Calculated properties

With HSE06 ΔSCF on r2SCAN+rVV10 geometries, we obtain for an N atom (in C8H25HfN4; bonded to H, 2 C and Hf; donating an H bond to O) of reacted Hf(NMe2)4 (turned into C8H25HfN4 (with H from the slab, on N and O)) on aminated m-HfO2(001) with 3.8 bridging NH2/nm² and 3.8 bridging OH/nm² (coverage = 0.95/nm2) (remark: its lab check passed, but had no case like this; the surface is metastable, as it has a lower form; other products may be lower) an EB(N 1s) (adsorbate-free surface E_vac = 0, calibrated to one experimental line) of 404.03 eV. Calculations on an N atom (in C9H17N2Zr; bonded to 2 C and Zr; accepting an H bond from O; one of 2 alike) of the adsorbed product of the step O-H* + ZrCp(NMe2)3 → O-Zr(C5H5)(NMe2)2* + HNMe2 on Ge(100)-(2×1), with one OH and one H on each dimer, and every OH on the same side of the row (coverage 0.78 per nm²) with HSE06 ΔSCF on r2SCAN+rVV10 geometries (remark: its lab check passed, but had no case like this; the product may have lower forms) yield an EB(N 1s) (adsorbate-free surface E_vac = 0, calibrated to one experimental line) of 402.37 eV.